Calculated properties

Sn7GeAs8Se8 in P2, at 3 GPa
functional: r2SCAN+D3(BJ)
longest distance from As to its first shell of neighbours: 2.627 Å
change in volume: -9.547 %

InAlAsSb in Pmm2, under uniaxial strain of -1.2% in the [010] direction
functional: r2SCAN
longest distance from As to its first shell of neighbours: 2.651 Å
mean transverse strain: 0.321 %

Ga3AlN3As in Pm, biaxially strained by +2.4% in the (001) plane
functional: r2SCAN
longest distance from As to its first shell of neighbours: 2.373 Å
strain normal to the (001) plane: -1.587 %

Al5P3As2 in Imm2, at 1 GPa
functional: r2SCAN
longest distance from As to its first shell of neighbours: 2.442 Å
change in volume: -1.142 %

Al4PAs3 in Pmm2, under uniaxial strain of -3% in the [001] direction
functional: r2SCAN
longest distance from As to its first shell of neighbours: 2.456 Å
mean transverse strain: 1.011 %

InAl4SbAs4 in Imm2
functional: r2SCAN
longest distance from As to its first shell of neighbours: 2.624 Å

In2Ga4NP4As in P1, biaxially strained by -0.5% in the (100) plane
functional: HSE06
longest distance from As to its first shell of neighbours: 2.635 Å
strain normal to the (100) plane: 0.383 %

NbAs2 in C2/m, +3% biaxial strain in the (100) plane
functional: r2SCAN
longest distance from As to its first shell of neighbours: 3.038 Å
strain normal to the (100) plane: -1.554 %

AsNS2F6 in C2/m, at 0.5 GPa
functional: r2SCAN+D3(BJ)
longest distance from As to its first shell of neighbours: 1.742 Å
change in volume: -2.669 %

IrAsTe in Pmn2_1
functional: r2SCAN
longest distance from As to its first shell of neighbours: 2.670 Å

Cs2Al2As2S in C2/m, at 2 GPa
functional: HSE06
longest distance from As to its first shell of neighbours: 2.491 Å
change in volume: -6.235 %

B3AlP3As in Amm2, at 4.5 GPa
functional: r2SCAN
longest distance from As to its first shell of neighbours: 2.247 Å
change in volume: -3.282 %

InAl3PAs3 in Pmm2, at 8 GPa
functional: r2SCAN
longest distance from As to its first shell of neighbours: 2.532 Å
change in volume: -8.511 %